With DFT-PBEsol, we obtain for Pd substituting for Cu in SrAgCu (space group I-4m2) (1 in 10) a near-Fermi-level density of states (DOS, window half-width ≈ 0.4 eV) of 0.394 states/eV per atom.
With DFT (r2SCAN), we obtain for a neutral Y vacancy (7-fold site) in Y3NbO7 (space group C2221) (44-atom cell) a net μ_spin per cell of 3 μ_B and a maximum local spin moment of 0.818 μ_B.
With DFT-PBEsol, we obtain for TiNbCo2Al10 (space group No. 139) an enthalpy of formation of -0.41 eV/atom.
Calculations on a sheet of HfZrS2Se2 (space group P21/m) (4 layers) with rVV10 yield a valence band maximum below the vacuum level of 5.99 eV.
Calculations on Zr3C2Si (space group No. 194) with DFT-PBEsol yield a near-Fermi-level density of states (DOS, window half-width ≈ 0.4 eV) of 0.284 states/eV per atom.
Calculations on the LaIr2B2C(100) surface (space group No. 139) (thickness t = 7.7 Å) with vdW-DF-cx yield a computed band-gap energy of 0.00 eV.
Calculations on LaScCo2GeSi (space group No. 44) with hybrid DFT (HSE06) (remark: doubtful: the cell and its end members may not have kept one structure) yield a mixing energy relative to La2Co2GeSi and Sc2Co2GeSi in the P4mm structure of 143.8 meV atom⁻¹.
Calculations on the Ti3MoRh(001) surface (space group No. 63) (thickness t = 6.6 Å) with DFT-PBEsol yield a computed band-gap energy of 0.00 eV.
With DFT (r2SCAN), we obtain for TaNb6In (space group No. 200) a near-Fermi-level density of states (DOS, window half-width ≈ 0.4 eV) of 0.935 states/eV per atom.
Calculations on CuHg2GaTe3S (space group No. 8) with hybrid DFT (HSE06) (remark: doubtful: it includes the strain energy of another functional's geometry) yield a mixing energy relative to CuHg2GaS4 and CuHg2GaTe4 in the I-42m structure of 20.23 meV atom⁻¹.
Calculations on AgCu4Al3 (space group No. 156) with SevenNet-0 (machine-learned potential) yield a volume of 14.2 Å^3/atom.
Calculations on the Nb2WSi2(100) surface (space group No. 127) (thickness t = 13.1 Å) with r²SCAN+SOC yield a near-Fermi-level density of states (DOS, window half-width ≈ 0.2 eV) of 0.458 states/eV per atom.
Calculations on a substitutional Co impurity at the Rh site in RhCu2In (space group No. 123) (1-in-8 replacement) with DFT (r2SCAN) yield a unit-cell parameter a of 3.780 Å, a lattice parameter c of 3.939 Å, a mean dopant–neighbour distance over the 12 closest atoms of 2.677 Å and a relative change in volume per atom of -0.817 %.
Calculations on the Zr3Ru2Si4(010) surface (space group No. 12) (thickness t = 6.0 Å) with DFT-PBEsol yield a near-Fermi-level density of states (DOS, window half-width ≈ 0.2 eV) of 0.800 states/eV per atom.
Calculations on RuRhAlSi (space group F-43m) with r²SCAN+D3(BJ) yield a volume of 12.5 Å^3/atom.
With TM, we obtain for the AgBSe2(110) surface (space group No. 122) (thickness t = 6.0 Å) an EA of 3.73 eV.
With PBEsol+DMFT, we obtain for Mg3RhPd2Ga3 (space group No. 189) a largest lasting magnetic moment of any d shell in the paramagnetic regime of 0.060 μ_B and a largest instantaneous d-shell magnetic moment of 1.109 μ_B.
With hybrid DFT (HSE06), we obtain for a substitutional Zr impurity at the Hf site in Hf4Co7Ge6 (space group No. 229) (1-in-8 replacement) a near-Fermi-level density of states (DOS, window half-width ≈ 0.4 eV) of 0.419 states/eV per atom.
With MACE-MPA-0 (machine-learned potential), we obtain for a neutral O vacancy defect (site 3 of 3) in Sr2AlBiO6 (space group No. 14) (40-atom supercell, referenced to the pure elements) a formation enthalpy of 1.49 eV.
Calculations on the TaSiC2(010) surface (space group No. 8) (thickness t = 8.1 Å) with DFT-PBEsol yield a vacuum work function of 4.17 eV.
Calculations on a nanosheet of CdBr2 (space group No. 166) (4-layer) with HSE12s yield an EA of 3.88 eV.
With hybrid DFT (HSE06), we obtain for the (010) surface of ZnGaNO (space group Pmc21) (5.6 Å film) a valence band maximum below the vacuum level of 6.53 eV.
Calculations on neutral antisite Au on the Y sublattice in Y3AuAl3Si2 (space group No. 157) (supercell of 54 atoms) with hybrid DFT (HSE06) yield a near-Fermi-level density of states (DOS, window half-width ≈ 0.4 eV) of 0.370 states/eV per atom.
Calculations on a substitutional Pd impurity at the Pt site (site 1 of 5) in NbMnPt14 (space group No. 123) (1-in-28 replacement) with DFT-PBEsol yield a ΔE_sub of -0.21 eV.